Computed values

When a (010) film of FeSr₂BaO₅ (about 12 Å thick (on the ordered crystal's own axes), with Se for the outermost O) is calculated with vdW-DF-cx, the maximum local spin moment is 3.381 Bohr magnetons.
We ran r²SCAN on the (001) surface of ScZr2Bi (space group Cmcm) (8.5 Å film) and found that its WF is 3.67 eV.
We ran PBEsol on D019 Fe₃Ge (space group P6₃/mmc) and found that its unit-cell parameter a is 5.057 Å, its c lattice constant is 4.144 Å, its crystallographic density Dx is 8.689 g/cm³, its average nearest-neighbor distance ⟨dNN⟩ is 2.482 Å and its shortest interatomic distance is 2.467 Å. As measured, it has a = 5.174, c = 4.222 Å (DO19 (Ni3Sn type), powder, X-ray diffraction).
We ran HSE06 on the (100) surface of Ga₂IrRuSr (space group I4̄m2) (10.6 Å film) and found that its theoretical Eg is 0.00 eV.
When orthorhombic ZnSnN2 (space group Pna21) is calculated with r²SCAN, the effective mass of electrons is 0.07 mₑ.
We ran SOGGA on a ruthenium-on-iron substitution (next to 8 Al) in ordered FeGa₀.₂₅Al₀.₇₅ (space group Pmmm) (1 in 16) and found that its D(E) averaged from about 0.4 eV below to about 0.4 eV above EF is 1.060 states/eV per atom, its degree of spin polarisation around EF is -58.85 %, its net μ_spin per cell is 11.14 Bohr magnetons and its maximum local spin moment is 1.098 Bohr magnetons.
When MnCrV₃ (space group Cmcm) is calculated with r²SCAN, the D(E) averaged from about 0.2 eV below to about 0.2 eV above EF is 0.655 states/eV per atom.
We ran LDA on a (0001) film of Fe (about 8 Å thick, with Ag for the outermost Fe) and found that its net spin moment is 0.25 μB/atom.
We ran SG4 on Pd substituting for Pt (site 4 of 4) in Pt9CuSn2 (space group P4/mmm) (1 in 18) and found that its D(E) averaged from about 0.4 eV below to about 0.4 eV above EF is 0.774 states/eV per atom.
We ran r²SCAN on Ni₇Co₂Fe₃ (space group Pm) and found that its D(E) averaged from about 0.4 eV below to about 0.4 eV above EF is 0.569 states/eV per atom, its degree of spin polarisation around EF is -50.17 % and its maximum local spin moment is 3.044 Bohr magnetons.
When a neutral phosphorus vacancy defect in CdSiAsP (space group I2₁2₁2₁) (32-atom cell) is calculated with r²SCAN, the theoretical widest gap in the density of states around EF is 0.246 eV and the theoretical energy gap between occupied and unoccupied states is 0.000 eV.
We ran r²SCAN on C14 LuMg₂ and found that its cell volume per atom is 24.7 Å³ per atom.
We ran PBEsol on the (100) surface of Cu₂SrSiS₄ (space group I4̄2m) (12.3 Å film) and found that its electron affinity (EA) is 3.27 eV.
When a (11-20) film of Ni₂PdPt (about 8 Å thick) is calculated with r²SCAN, the D(E) averaged from about 0.2 eV below to about 0.2 eV above EF is 0.698 states/eV per atom, the degree of spin polarisation around EF is -53.13 % and the maximum local spin moment is 1.182 Bohr magnetons.
When Cd₂Hg₆Se₃STe₄ (space group Pm) is calculated with PBEsol, the theoretical Eg is 0.00 eV.
We ran rMS-RPBEl on a neutral Bi vacancy in Y4BiTe3 (space group Cmmm) (32-atom cell) and found that its D(E) averaged from about 0.4 eV below to about 0.4 eV above EF is 0.561 states/eV per atom.